Calculated properties

formula & symmetry & case & method & remark & result & lab value \\
\hline
Ni$_{2}$B(101) slab & I4/mcm, tetragonal & 8.0 Å film & PET-OMat-S (machine-learned potential) & - & specific surface energy 2.27 J/m² & - \\
ScAl3N4 & Pm-3m & neutral N vacancy (next to 4 Al and 2 Sc), 32-atom cell, from the pure elements & SevenNet-l3i5 (machine-learned potential) & - & formation enthalpy 4.54 eV & - \\
Li$_{2}$RhGa(110) slab & F$\bar{4}$3m, cubic & 8.4 Å film & r2SCAN & - & calculated VBM–CBM gap 0.00 eV & - \\
Ga4SbAs3 & P3m1 & neutral Ga vacancy (site 4 of 4), 32-atom cell, from the pure elements & LDA & doubtful: it includes the strain energy of another functional's geometry & formation enthalpy 1.84 eV & - \\
rocksalt PbTe & - & - & PET-OMat-S (machine-learned potential) & - & speed of sound (longitudinal, polycrystalline) 2.788 km s⁻¹; transverse elastic wave velocity in the polycrystal 1.502 km s⁻¹; Debye temperature derived from elastic moduli 151.9 K & longitudinal speed of sound = 2900 m/s (NaCl type), transverse speed of sound = 1610 m/s (rock-salt, ultrasonic), Debye temperature = 125 K (cubic, single crystal) \\
Bi$_{2}$Se$_{3}$(100) slab & Pnma, orthorhombic & 17.5 Å film & LDA & - & specific surface energy 0.23 J/m² & - \\
Ti$_{2}$N$_{2}$O & Cmc2$_{1}$, orthorhombic & neutral N self-interstitial (N$_{\mathrm{i}}$), 30-atom cell & r²SCAN0 & - & calculated occupied-unoccupied gap 2.654 eV; total spin moment per cell 1 μ_B; maximum spin magnetic moment on a single atom 0.189 μ_B & - \\
MgPb3 & P-6m2 & (11-20) surface, 5.3 Å film & PBE & - & specific surface energy 0.35 J/m² & - \\
WNbTe4 & Cm, #8 & nanosheet, 1 layer & vdW-DF-cx & - & electron work function 5.06 eV & - \\
cubic ZrOS(001) slab & - & 11.4 Å film & HSE06 & - & E$_{vac}$ − E$_{CBM}$ 2.39 eV & - \\
CrFeB$_{4}$ & P$\bar{6}$m2, hexagonal & Co incorporated on the Fe sublattice (CoFe), 1 in 4 & RPBE & - & density of states within about 0.4 eV of the Fermi energy 0.472 states/eV per atom & - \\
B2 NiMn(110) slab & - & 4.1 Å film & PBEsol & - & average distance from each atom to its closest neighbor 2.411 Å; slab thickness d between the centres of the outermost atoms 2.162 Å; minimum distance between any two atoms 2.411 Å & - \\